Simulation summary

HISS run on dangling bond on nitrogen bridging two silicon atoms, with hydrogen introduced, near the interface of a Si₄O₅N₂ film on (001)-oriented Si, distance from interface 2 into the amorphous Si₄O₅N₂: 4.5 Å (remark: one site in one model; shallow levels aren't counted; a lower structure may be missing) finished: q for all EF within the Si band gap = 0.00 e
r2SCAN+rVV10 run on clean (110) surface of NiAl, surface Ni atom (bonded to 6 Al and 3 Ni, and to S of the adsorbate; 0.1 Å below the adsorbate-free surface's top heavy atom) beside intact adsorbed SO2, adsorption density 1.08 nm⁻² finished: minimum bond distance r_min(Ni–Al) = 2.35 Å, largest bonded Ni–Al distance = 2.69 Å, minimum Ni–Ni bond length = 2.69 Å, maximum bond distance r_max(Ni–Ni) = 2.78 Å, distance from surface Ni to the bonded S atom of the adsorbate = 2.15 Å
optB88-vdW//rev-vdW-DF2 run on AlHCl on Ni(111) (remark: the same calculation in rev-vdW-DF2 missed its lab check; some starts fell apart, so it may be short-lived) finished: formation energy using bulk aluminum and the gas-phase HCl molecule as references = -2.39 eV
HSE06 on r2SCAN geometries run on amorphous In-Ga-Zn-O (In:Ga:Zn = 1:1:2), O atom (bonded to 1 In, 1 Ga and 2 Zn at 1.89 to 2.16 Å), defect-free, melt-quenched sample 5 (remark: such values missed their lab check; a learned potential made the glass) finished: ¹⁷O NMR quadrupolar coupling parameter C_Q = -2.54 MHz
GGA-PBEsol run on Si impurity at the bcc-Mo Σ13(510)[001] STGB, one segregated atom for every 0.76 nm² of boundary (remark: only its sign in r2SCAN was checked against measurements) finished: effect of solute on work of separation, per solute atom, Rice-Wang (positive = cohesion-enhancing, negative = embrittling), ground-state solute site on either fracture surface = -0.73 eV
r²SCAN run on low-density amorphous InGaZnO₄ (5.53 g/cm³), O atom (bonded to 3 Ga; 3.22 Å from the defect) at an O vacancy holding one H (charge -1; as H on metal; the missing O was bonded to 1 Ga and 2 Zn; nearest metals Zn at 1.8 Å, Zn at 2.5 Å, Ga at 2.7 Å, Zn at 3.4 Å and Ga at 3.8 Å) (remark: such values missed their lab check; a learned potential made the glass; metals trap two of the electrons, and in HSE06 such forms are almost never as stable as charge +1) finished: ¹⁷O NMR quadrupolar coupling parameter C_Q = 5.23 MHz, η (EFG) = 0.54
r2SCAN-D4//ωB97X-D3(BJ) run on dissociative electron attachment to gas-phase N(OH) giving OH⁻ and N (remark: not checked against measurements) finished: thermodynamic threshold (T = 0 K) = 1.58 eV
harmonic transition-state theory on rev-vdW-DF2 run on Mo(NH)I* → Mo(NH)* + I* on the Mo/N-terminated β-Mo₂N(001) surface (remark: this method missed its lab check on barriers; the program warned about an electronic state) finished: log10 of the forward rate coefficient in s⁻¹ at 200 °C = 8.4, log10 of the forward rate coefficient in s⁻¹ at 300 °C = 9.1, log10 of the forward rate coefficient in s⁻¹ at 400 °C = 9.7, log10 of the reverse rate coefficient in s⁻¹ per surface site at 300 °C, for unit coverages of the reacting species = 11.0
r2SCAN+rVV10 run on W adatom on bare TiN(100) finished: closest N separation at the diffusion saddle point (lowest-barrier hop) = 2.00 Å, adatom z coordinate at the saddle point of the easiest hop, with the clean surface's topmost atom at z = 0 = 1.62 Å, atoms-in-molecules (AIM) charge at the saddle point of the minimum-barrier hop = 0.23 e, magnitude of the adatom's Hirshfeld magnetic moment (spin only) at the easiest hop's transition state = 1.47 Bohr magnetons
ωB97M-V//r2SCAN+rVV10 run on amorphous Si₃N₄ with 4.3×10¹⁴ cm⁻² NH₂ and 4.3×10¹⁴ cm⁻² NH, bis(cyclopentadienyl)dimethylhafnium adsorbed on a full inhibitor layer of butanal (bound by butanal → C4H8O*; 0.9 per nm²), 1.16 nm² surface unit cell (remark: not checked against measurements; one patch of a glass that a learned potential made; the slab has a lower form) finished: energy of molecular adsorption, with negative values meaning bound = -1.01 eV
r2SCAN+rVV10 run on Si(100)-(2×1), with one H on each dimer atom, N atom (in C6H19AlN3; bonded to 2 C and Al; one of 2 alike) of reacted Al(NMe2)3 (turned into C6H19AlN3 (with H from the slab, on Si)), coverage 0.85 per nm² (remark: other products may be lower) finished: minimum bond distance r_min(N–C) = 1.44 Å, largest bonded N–C distance = 1.45 Å, d(N–Al) = 1.81 Å, z − z(top heavy atom of the adsorbate-free surface) = 3.6 Å
r²SCAN run on α-aluminum(III) oxide (R3̄c), K interstitial (remark: a lower state may be missing) finished: unpaired-electron count n_unp at a net charge of +1 = 0.0, unpaired-electron count n_unp at a net charge of 0 = 1
r2SCAN+rVV10 run on densified amorphous SiO2, one HCl molecule, at one cell's bottleneck, in a ring of 9 Si and 9 O atoms, centred 1.99 Å from the nearest atom of the undisturbed glass, closest contact H to O 1.51 Å, at the transition state (remark: the glass is a bond-switching model; for the intact gas, which may also react with the glass; the top is approximate, as no saddle converged) finished: largest harmonic wavenumber of the guest species with the host immobilized = 2030 cm^-1, 2nd highest harmonic frequency from the guest-only partial Hessian = 1020 cm^-1, 3rd largest harmonic wavenumber of the guest species with the host immobilized = 660 cm^-1, rigid-host harmonic frequency ω of guest mode 4 (in descending order of frequency) = 320 cm^-1, rigid-host harmonic frequency ω of guest mode 5 (in descending order of frequency) = 250 cm^-1
r²SCAN run on amorphous indium gallium oxide with an atomic In:Ga ratio of 3:1, In atom (bonded to 6 O; to 7 O without the defect; 3.25 Å from the defect) at an O vacancy holding one H (charge -1; as H on metal; the missing O was bonded to 2 In and 1 Ga; nearest metals In at 2.0 Å, In at 2.0 Å, In at 3.4 Å, In at 3.4 Å and In at 3.5 Å) (remark: not checked against measurements; a learned potential made the glass; metals trap two of the electrons, and in HSE06 such forms are almost never as stable as charge +1; without the cell's charged background, about 0.2 eV higher per unit of positive charge; with the core hole its sign may differ) finished: initial-state In 1s core-level binding energy shift relative to the In average in the defect-free film = 0.05 eV, initial-state chemical shift of the In 1s XPS binding energy from the same atom's defect-free value = -0.08 eV
DD-r2SCAN run on wurtzite gallium mononitride, H-O pair (Hᵢ–O_N), lowest-energy configuration for each charge state (remark: the pair may not be bound; not checked against measurements) finished: relaxation volume in charge state +2 with the Fermi level at the valence band maximum = 5.1 Å3, relaxation volume of the defect with charge +2, electron chemical potential at the CBM = 17.2 Å3, dE_f/dε_∥ ((001) biaxial strain, tension positive, charge state +2, EF = E_VBM) = -148 meV/%, strain sensitivity of the defect formation energy under [100] uniaxial tensile stress, signed minimum over orientations (q = +2, Fermi level at VBM) = -83 meV/%, max ∂E_form/∂ε for [100] uniaxial stress, tension positive, maximum taken over orientations, charge state q = +2, εF = VBM = -30 meV/%
rev-vdW-DF2 run on decomposition of surface-bound (CH₃)₂NNH₂ to surface-bound CH₃N(CH₂)NH₂ and hydrogen adatom on Cu(111) finished: length of the breaking C-H bond in the transition state = 1.92 Å, magnitude of the TS imaginary frequency with the slab atoms held fixed = 531 cm^-1, q_ads(TS), net Bader charge = 0.07 e, ZPE difference between transition state and initial state = -0.20 eV
r2SCAN with semicore states run on amorphous In-Ga-Zn-O (In:Ga:Zn = 2:1:2), O atom (bonded to 2 In and 1 Zn at 1.86 to 2.09 Å), defect-free, melt-quenched sample 1 (remark: such values missed their lab check; a learned potential made the glass) finished: ¹⁷O NMR quadrupolar coupling parameter C_Q = 4.25 MHz
RPBE on rescaled r2SCAN geometries run on Ru (P63/mmc), free-standing 0.8 nm diameter [2-1-10] nanowire, 10 atoms per repeat (remark: functionals differ widely on its moments) finished: DOS at EF = 1.68 states/(eV atom)
r²SCAN run on 3C-carborundum (F4̄3m), Bi at the Si position, net charge +1 e finished: off-center displacement of Bi = 0.00 Å
optB88-vdW//rev-vdW-DF2 run on dissociation of adsorbed cyclo[C(CHCH)CHCHCHCH] into cyclo[C(CHC)CHCHCHCH]* and H* on Rh(111) (remark: not checked against measurements) finished: ΔE of reaction with adsorbates at infinite separation = 0.05 eV
scalar-relativistic r2SCAN run on Zr–Lu pair (neutral atoms, isolated), pair energy minus the sum of the isolated-atom energies, lowest state found (remark: not checked against measurements) finished: interatomic potential at 0.35 Å = 9580.2 eV, interatomic potential at 0.4 Å = 6560.1 eV, interatomic potential at 0.45 Å = 4618.8 eV, interatomic potential at 0.5 Å = 3281.9 eV, interatomic potential at 0.6 Å = 1706.5 eV, interatomic potential at 0.7 Å = 961.5 eV
rev-vdW-DF2 run on reaction Ru(chd)* → Ru(cyclo[CH2CHCHCHCHCH])* + H* on Al-terminated RuAl(100), chd: 1,3-cyclohexadiene (remark: the barrier may be too low, as DFT didn't follow the whole path) finished: length of the breaking C-H bond in the transition state = 1.45 Å, magnitude of the TS imaginary frequency with the slab atoms held fixed = 741 cm^-1, q_ads(TS), net Bader charge = -1.61 e, ZPE difference between transition state and initial state = -0.13 eV
scalar-relativistic r2SCAN run on Ne–Cl pair (neutral atoms, isolated), vs. Ecm, classical scattering on the repulsive part of V(r), lowest state found (remark: not checked against measurements) finished: momentum transfer cross-section σmt at a collision energy of 100 eV = 2.31 Å², momentum transfer cross-section σmt at a collision energy of 300 eV = 1.31 Å², momentum transfer cross-section σmt at a collision energy of 1000 eV = 0.601 Å², momentum transfer cross-section σmt at a collision energy of 3000 eV = 0.238 Å²
RPBE on rescaled r2SCAN geometries run on MoSi₂ (moly disilicide) (I4/mmm), free-standing (001) nanofilm (thickness 1.17 nm), 9-atomic-layer slab, both surfaces Si-terminated, unrelaxed spacing of 1.29 Å to the subsurface Mo layer, T = 300 K, transport along [110] (remark: not checked against measurements) finished: ballistic-limit G/W (chemical potential shift Δμ = -0.2 eV) = 7.39 G₀/nm, ballistic-limit G/W (chemical potential shift Δμ = -0.1 eV) = 3.51 G₀/nm, ballistic-limit G/W (chemical potential shift Δμ = +0.1 eV) = 5.38 G₀/nm, ballistic-limit G/W (chemical potential shift Δμ = +0.2 eV) = 6.93 G₀/nm
r²SCAN run on amorphous In-Ga-Zn oxide (In:Ga:Zn = 5:1:3), O atom (bonded to 3 In; 2.69 Å from the defect) at an O vacancy (charge +2; the missing O was bonded to 4 In; nearest metals In at 2.1 Å, In at 2.4 Å, In at 2.5 Å, In at 2.6 Å and Zn at 3.7 Å) (remark: not checked against measurements; a learned potential made the glass; without the cell's charged background, about 0.2 eV higher per unit of positive charge; with the core hole its sign may differ) finished: initial-state O 1s core-level binding energy shift relative to the O average in the defect-free film = 0.06 eV, initial-state chemical shift of the O 1s XPS binding energy from the same atom's defect-free value = 0.65 eV
ωB97M-V/SMD//B3LYP-D4 run on the seventh intermediate in the aqueous cleavage of the Si-N bond of Si(NHSiH3)2F-NHSiH3 (a cluster model of silicon nitride) by water (helped by H3PO4), 3 further explicit waters, etchant at 1 mol/L, associative path; at this point: adduct finished: Wiberg bond index (WBI) for the Si-N bond to the departing group = 0.42, net atomic charge of the silicon centre from intrinsic atomic orbitals = 1.79 e, IAO partial charge of the leaving nitrogen atom = -0.94 e, WBI of the newly formed Si–O bond = 0.67
r2SCAN with half a core hole run on amorphous In-Ga-Zn-O (In:Ga:Zn = 3:1:1), O atom (neighbours In at 2.01 Å (which has 5 O), In at 2.07 Å (5 O), In at 2.08 Å (6 O); 2.83 Å from the defect) at an O vacancy (charge 0; the missing O was bonded to 3 In; nearest metals In at 1.7 Å, In at 1.8 Å, In at 2.2 Å, In at 3.2 Å and Ga at 3.6 Å) (remark: such values missed their lab check; a learned potential made the glass) finished: O K-edge XAS onset shift vs. the same atom in the defect-free structure = -0.45 eV, O K-edge XAS spectral centroid relative to that of the same atom in the absence of the defect = 0.01 eV
harmonic transition-state theory on r2SCAN+rVV10//rev-vdW-DF2 run on surface reaction Co(cyclo[C(CHCH₃)CHCHCHCH])_ads → Co_ads + cyclo[C(CHCH₃)CHCHCHCH]_ads on Co(0001) (remark: the same calculation in rev-vdW-DF2 missed its lab check on barriers; its magnetic state may differ from rev-vdW-DF2's) finished: log10 of the forward rate coefficient in s⁻¹ at 200 °C = 9.9, log10 of the forward rate coefficient in s⁻¹ at 300 °C = 10.3, log10 of the forward rate coefficient in s⁻¹ at 400 °C = 10.6, log10 of the reverse rate coefficient in s⁻¹ per surface site at 300 °C, for unit coverages of the reacting species = 10.7
LAK ΔSCF on r2SCAN geometries run on amorphous In-Ga-Zn-O (In:Ga:Zn = 10:1:1), nearest metal to an H on metal at an O vacancy holding two H (charge +2) (remark: not checked against measurements; a learned potential made the glass; without the cell's charged background, about 0.2 eV higher per unit of positive charge) finished: mean In 3d core-level binding-energy shift over 4 In sites (relative to the In mean in the defect-free film) = 0.32 eV, lowest shift in In 3d core-electron binding energy (ΔCEBE) among 4 indium sites, measured from the indium mean in the defect-free film = 0.21 eV, shift in In 3d core-electron binding energy (ΔCEBE) from the In average of the film without defects, maximum of 4 indium sites = 0.60 eV
r2SCAN+rVV10 run on Si0.5Ge0.5(100)-(2×1), with one H on each dimer atom, surface Si atom (bonded to 3 Ge, and to Hf of the adsorbate; level with the adsorbate-free surface's top heavy atom) beside the adsorbed product of the step Si-H* + HfCl4 → Si-HfCl3* + HCl, coverage 0.82 per nm² (remark: one random arrangement of the alloy; the product may have lower forms) finished: minimum bond distance r_min(Si–Ge) = 2.40 Å, largest bonded Si–Ge distance = 2.47 Å, distance from surface Si to the bonded Hf atom of the adsorbate = 2.64 Å
DD-r2SCAN run on m-zirconium(IV) oxide, Ca at the Zr position, total magnetic moment 1 μB for q = -1 and 0 μB for q = -2 (remark: one charge is never the lowest (negative U); the host also self-traps holes; such values missed their lab check) finished: vertical excitation energy from the VBM to the defect level, initial charge state -1 = 2.71 eV
r2SCAN+rVV10 run on silicon-doped HfO₂, orthorhombic, space group Pbcn (No. 60), 6.25% cation-site doping, εxx = εyy = -3% referred to the polar phase's (001) plane, this phase's own lowest-energy orientation, one SQS realization, Hf₃₀Si₂O₆₄ (remark: not checked against measurements) finished: film energy relative to the polar orthorhombic phase (Pca2_1) film = -38.8 meV per formula unit